Computed values

r2SCAN+rVV10 predicts that the reaction MoO2Cl2 → MoO2Cl* + Cl* at a full inhibitor layer of (dimethylamino)trimethylsilane (bound by SiMe3(NMe2) + F* → C2H6N* + SiC3H9F; 2.5 per nm²), less one molecule per cell, on F-terminated amorphous HfO2 (6.7 F nm⁻²) (surface cell area 1.19 nm²) (remark: one patch of a glass that a learned potential made; the slab has a lower form) has a Bader charge of the reacting Hf atom at the transition state of 2.72 e, a Bader charge of the reacting F atom at the transition state of -0.79 e, a Bader charge of the reacting Mo atom at the transition state of 2.60 e and a Bader charge of the reacting Cl atom at the transition state of -0.65 e.